We ran PBE+D3(BJ) on a neutral B_i center in ordered NbS0.5Se1.5 (No. 156) (supercell of 24 atoms) (remark: doubtful) and found that its density of states within about 0.4 eV of the Fermi level is 0.485 states/eV per atom.

When CoAl3 (P4/mmm) is calculated with LDA, the density of states within about 0.4 eV of the Fermi level is 0.478 states/eV per atom.

When a P_Si center (site 6 of 8) in SnSi2 (No. 8) (with 12.5% phosphorus) is calculated with PBE, the density of states within about 0.4 eV of the Fermi level is 0.167 states/eV per atom.

When a neutral V_N center (site 2 of 2) in Ti4CN3 (No. 164) (supercell of 32 atoms) is calculated with PW91, the density of states within about 0.4 eV of the Fermi level is 0.309 states/eV per atom.

When an As_Ge center (site 5 of 5) in ordered Sn0.2Ge0.8 (No. 44) (with 12.5% arsenic) is calculated with r2SCAN, the density of states within about 0.4 eV of the Fermi level is 0.175 states/eV per atom.

When NbAsI (No. 8) is calculated with PBE, the density of states within about 0.4 eV of the Fermi level is 0.564 states/eV per atom.

When a N_S center (next to 3 Hf) in HfNbS4 (No. 164) (with 25% nitrogen) is calculated with PBE, the density of states within about 0.4 eV of the Fermi level is 0.578 states/eV per atom.

When a neutral native vanadium interstitial in WVS4 (No. 187) (supercell of 24 atoms) is calculated with LDA (remark: doubtful: the cells may differ in a second way, such as a distortion that only some of them made, so their differences needn't come from the stated change), the density of states within about 0.4 eV of the Fermi level is 0.368 states/eV per atom.

When Ti5Ga3 (No. 193) is calculated with MS2, the density of states within about 0.4 eV of the Fermi level is 0.893 states/eV per atom.

We ran PBE on a Cl_O center in CsOs2O6 (No. 141) (1/24 substitution) and found that its density of states within about 0.4 eV of the Fermi level is 0.530 states/eV per atom.

We ran PBE on a Nb_Hf center (site 2 of 2) in ordered Hf0.75Zr0.25C (No. 166) (1/12 substitution) and found that its density of states within about 0.4 eV of the Fermi level is 0.162 states/eV per atom.

We ran LDA on a neutral V_Sb center (next to 4 In) in In2GaSb3 (No. 156) (supercell of 24 atoms) (remark: doubtful) and found that its density of states within about 0.4 eV of the Fermi level is 0.189 states/eV per atom.

We ran PBEsol on a neutral Ti_W center in Ti2WSi6 (No. 21) (supercell of 36 atoms) and found that its density of states within about 0.4 eV of the Fermi level is 0.304 states/eV per atom.

We ran WC on a neutral V_C center in rock salt NbC (No. 225) (supercell of 32 atoms) and found that its density of states within about 0.4 eV of the Fermi level is 0.383 states/eV per atom.

When TaWSSe3 (No. 156) is calculated with r2SCAN+rVV10 (remark: doubtful), the density of states within about 0.4 eV of the Fermi level is 0.365 states/eV per atom.

We ran PBE on a neutral C interstitial in TaSiC2 (P3m1) (36-atom cell) and found that its density of states within about 0.4 eV of the Fermi level is 0.307 states/eV per atom.

We ran PBEsol on a neutral Rh-on-Cu antisite (next to 8 Al, 5 Cu and 1 Rh) in RhCu5Al6 (Pmmm) (24-atom cell) and found that its density of states within about 0.4 eV of the Fermi level is 0.250 states/eV per atom.

When La5Sb3 (No. 193) is calculated with r2SCAN+rVV10+SOC, the density of states within about 0.4 eV of the Fermi level is 0.934 states/eV per atom.

We ran PBEsol on a Mg_Ag center (site 3 of 3) in Ag3Cu3Sn2 (No. 6) (1/12 substitution) and found that its density of states within about 0.4 eV of the Fermi level is 0.244 states/eV per atom.

We ran PBE on a neutral V_Ta center in a sheet of TaSe2 (supercell of 36 atoms) and found that its density of states within about 0.4 eV of the Fermi level is 0.433 states/eV per atom.

When a neutral Hg_Pb center in Ti4HgPbC2 (No. 187) (supercell of 32 atoms) is calculated with PBE, the density of states within about 0.4 eV of the Fermi level is 0.511 states/eV per atom.

When Hf2TiSe6 (No. 164) is calculated with PBE, the density of states within about 0.4 eV of the Fermi level is 0.179 states/eV per atom.

We ran r2SCAN+rVV10 on an As_Si center in Pd2Ni2SiGe3 (No. 6) (1/4 substitution) and found that its density of states within about 0.4 eV of the Fermi level is 0.337 states/eV per atom.

When SnGeSi (No. 156) is calculated with LDA, the density of states within about 0.4 eV of the Fermi level is 0.101 states/eV per atom.

When a Sc_Hf center in HfTiGe2Si2 (No. 22) (with 12.5% scandium) is calculated with r2SCAN, the density of states within about 0.4 eV of the Fermi level is 0.327 states/eV per atom.

We ran PBEsol on K substituting for Rb in RbAgF3 (I4/mcm) (1 in 6) and found that its density of states within about 0.4 eV of the Fermi level is 0.270 states/eV per atom.

We ran LDA on Li2Y (No. 227) (remark: doubtful: the average over energy may be far from the value at the Fermi level itself, and can even change the other way) and found that its density of states within about 0.4 eV of the Fermi level is 0.975 states/eV per atom.

When As substituting for Ge (site 4 of 4) in Sn3Si3C2Ge4 (Pmm2) (12.5% As) is calculated with PBE+D3(BJ), the density of states within about 0.4 eV of the Fermi level is 0.156 states/eV per atom.

We ran r2SCAN on a neutral V_Nb center in Nb (No. 229) (supercell of 32 atoms) and found that its density of states within about 0.4 eV of the Fermi level is 1.189 states/eV per atom.

When MnNiGe (No. 194) (ε_biaxial = -2%, strain plane (0001) in the ordered-cell basis) is calculated with RPBE, the density of states within about 0.4 eV of the Fermi level is 0.665 states/eV per atom, the spin polarisation near the Fermi level is -17.73 % and the largest spin moment on one atom is 2.842 μB.

When Ru3IrO8 (No. 47) is calculated with LDA, the density of states within about 0.4 eV of the Fermi level is 0.625 states/eV per atom.

We ran PBE on zinc blende Sn0.5Ge0.5 and found that its density of states within about 0.4 eV of the Fermi level is 0.070 states/eV per atom.